{"compound": "SnSTe", "space_group": "P3m1", "method": "PBE+D2", "density of states within about 0.4 eV of the Fermi level [states/eV per atom]": 0.326}
{"compound": "4H-Ag", "space_group": "P63/mmc", "system": "(0001) surface, 7.0 Å film", "method": "LDA", "remark": "doubtful: the k-mesh, or the interpolation on it, may be too coarse", "surface energy [J/m²]": 1.20, "measured": "Ag (Fm-3m): mean surface energy 1.14 J/m² (crystal-vapour)"}
{"compound": "Nb2C", "space_group": "P-3m1", "system": "B substituting for C, 1 in 9", "method": "PBEsol", "density of states within about 0.4 eV of the Fermi level [states/eV per atom]": 0.551}
{"compound": "trirutile Bi2MgO6(100) slab", "system": "thickness t = 4.9 Å", "method": "MACE-MPA-0+D3(BJ) (machine-learned potential)", "surface energy [J/m²]": 1.03}
{"compound": "Ni4GeSi3", "space_group": "Pm", "method": "PBE", "lattice constant a [Å]": 5.215, "lattice constant b [Å]": 3.408, "lattice constant c [Å]": 5.669}
{"compound": "ilmenite magnesium metastannate", "system": "point defect Ta_Sn, sublattice concentration 1/8", "method": "PBEsol", "substitution energy [eV]": -2.50}
{"compound": "InAl3Sb2As2", "space_group": "Cmm2", "method": "revPBE", "mean electron mass [electron masses]": 0.07}
{"compound": "Ti3Mo3Al11Ga", "space_group": "Cm", "system": "middle pair", "method": "r2SCAN", "shortest distance between the two Ga atoms [Å]": 3.807}
{"compound": "Ru2LaP2", "space_group": "I4/mmm", "system": "point defect Ba_La, sublattice concentration 1/5", "method": "PBE", "substitution energy [eV]": 0.99}
{"compound": "Al2InBSb4(11-20) slab", "space_group": "R3m", "system": "thickness t = 6.3 Å", "method": "LDA", "mean distance to the nearest neighbour [Å]": 2.452, "distance between the film's outermost nuclei [Å]": 5.010, "shortest distance between two atoms [Å]": 1.683}
{"compound": "BiSb5Te9", "space_group": "Cm", "system": "free-standing 2D crystal, N = 2 layers", "method": "r2SCAN+D3(BJ)", "electron affinity [eV]": 4.28}
{"compound": "Ba6N2BiAs", "space_group": "Fm-3m", "method": "r2SCAN", "remark": "doubtful: the cell and its end members may not have kept one structure", "energy of mixing from Ba3NBi and Ba3NAs in the Pm-3m structure [meV/atom]": 5.814}
{"compound": "1T-titanium(IV) telluride", "system": "free-standing 2D crystal, N = 3 layers", "method": "PBE+D3(BJ)", "mean distance to the nearest neighbour [Å]": 2.748, "height between the outermost atoms [Å]": 16.39, "mean spacing of the layers [Å]": 6.433}
{"compound": "WMoO6", "space_group": "P4mm", "method": "PBE", "remark": "doubtful", "lattice constant c [Å]": 4.107}
{"compound": "SnHfS2Se2", "space_group": "P2/m", "system": "free-standing 2D crystal, N = 2 layers", "method": "PBE+D3(BJ)", "work function [eV]": 5.93}
{"compound": "fcc cobalt metal(001) slab", "system": "thickness t = 5.2 Å", "method": "vdW-DF-cx", "computed band gap [eV]": 0.00, "measured": "bulk Co (A1, Fm-3m): band gap 0 eV (metallic, no gap)"}